DFT results

| compound | case | theory | remark | result |
|---|---|---|---|---|
| outward diffusion of F at the Ru/Si-terminated CsCl-type RuSi(110) surface | 1.4 F atoms/nm², from its most stable site 2.15 to 4.3 Å deep to that up to 2.15 Å deep | rev-vdW-DF2 | not checked against measurements; the shallow and deep sites lie at nearly one depth | overall ΔE‡ (no ZPE correction) 0.16 eV |
| amorphous InGaZnO4 with 6.9 OH per nm² | reaction O-Hf(C5H5)(NMe2)2* + H2O → O-Hf(C5H5)(NMe2)(OH)* + HNMe2 (co-reactant's ligand exchange; following O-H* + HfCp(NMe2)3 → O-Hf(C5H5)(NMe2)2* + HNMe2; the grafted Hf is bonded to two O of the surface), 1.16 nm² cell | rev-vdW-DF2//r2SCAN+rVV10 | r2SCAN+rVV10 missed its lab check on barriers; a higher saddle may lie on the way; a lower path may exist; one patch of a glass that a learned potential made; the path ends above the lowest product, and the step's own rise may be far lower; the saddle may be that of another motion | overall barrier height, largest energy difference between any state and a later, higher one, counting desorption 1.69 eV |
| H diffusion in Rh toward the stepped (211) surface | H_sub → H_ads between lowest-energy sites, starting depth ≤ 2.15 Å, weakest-bound of 11 adatoms per cell (15.5 nm⁻²), the rest coadsorbed | RPBE on rescaled rev-vdW-DF2 geometries | not checked against measurements | overall ΔE‡ (no ZPE correction) 0.13 eV |
| (11-20)-oriented α-AlF<sub>3</sub> | ligand transfer F* + AlCl(CH3)2 → CH3* + AlFCl(CH3), which hands CH3 to a top Al atom (originally bonded to 5 F), 1.39 nm² supercell | r2SCAN+rVV10 | this method missed its lab check on barriers; a higher saddle may lie on the way; a lower path may exist; a more strongly bound state lies off this path | maximum energy climb along the path through desorption, from any state to a later one 2.47 eV |